Computed values

Q: What does HSE06 (relaxed in HSE06) give for H_i defect in amorphous In-Ga-Zn oxide, cation ratio In:Ga:Zn = 3:1:1 (mean over sites, Fermi level at the conduction band minimum, against ½H2) (remark: a learned potential made the glass; not checked against measurements)?
A: The defect formation energy E^f[X^q] for q = +1 is -0.92 eV and the formation energy of the defect with charge -1 (non-hydride configurations excluded at charge -1) is 1.31 eV.

Task: estimate the rev-vdW-DF2 result for CHCHCC adsorbed on Al-terminated Al3Ta(110) (remark: this method missed its lab check).
Answer: formation energy relative to CH₄(g) and H₂(g) 5.45 eV

Q: What does DD-PBE0 give for a single F-for-O substitution in an amorphous oxide with cation composition In:Ga:Zn = 4:1:1 (at an O site originally bonded to In at 2.12 Å, In at 2.15 Å, In at 2.17 Å, In at 2.20 Å, Fermi level at the conduction band minimum, against ½F2 and ½O2) (remark: a learned potential made the glass; not checked against measurements; one site in one model)?
A: The defect formation energy E^f[X^q] for q = +1 is -0.65 eV.

Task: estimate the optB88-vdW//rev-vdW-DF2 result for Ti(NH)Br₄ adsorbed on the N/Ti-terminated TiN(100) surface (remark: the same calculation in rev-vdW-DF2 missed its lab check).
Answer: formation energy w.r.t. Ti(s) + HBr(g) + NH₃(g) + H₂(g) -8.95 eV

Task: estimate the r²SCAN+rVV10//rev-vdW-DF2 result for Ru(acac)(CO)2 adsorbed on Ru(10-15) (acac: acetylacetonate) (remark: the same calculation in rev-vdW-DF2 missed its lab check; some starts fell apart, so it may be short-lived).
Answer: formation energy w.r.t. Ru(s) + CH₄(g) + H₂O(g) + H₂(g) 5.92 eV

Task: estimate the HSE result for vacant O site near the boundary between non-crystalline HfO₂ and non-crystalline Al₂O₃ (3.1 Å into the amorphous Al2O3 from interface 2, at a site bonded to 3 Al, Fermi level at the VBM of amorphous HfO2, against O2 molecules) (remark: one site in one model; not checked against measurements).
Answer: E^f (q = +1) 2.63 eV and E^f (q = 0) 6.18 eV

Q: What does rev-vdW-DF2 give for Si(CH₃)₂(CHCH₂) on the (111) surface of copper (remark: this method missed its lab check)?
A: The E_form (ref. CH₄(g), SiH₄(g), H₂(g)) is 2.07 eV.

Task: estimate the DD-PBE0 result for amorphous indium gallium oxide (In:Ga = 2:1 in atomic ratio) with interstitial oxygen (at a site where it rests at charge 0 as a peroxide ion, with O bonded to Ga at 2.14 Å, In at 2.24 Å, In at 2.44 Å, and O bonded to Ga at 2.05 Å, In at 2.23 Å, In at 2.40 Å, In at 2.63 Å, Fermi level at the conduction band minimum, against ½O2) (remark: a learned potential made the glass; not checked against measurements, and a related check on crystals missed; one site in one model).
Answer: defect formation energy E^f[X^q] for q = 0 1.29 eV and defect formation energy E^f[X^q] for q = -2 -1.81 eV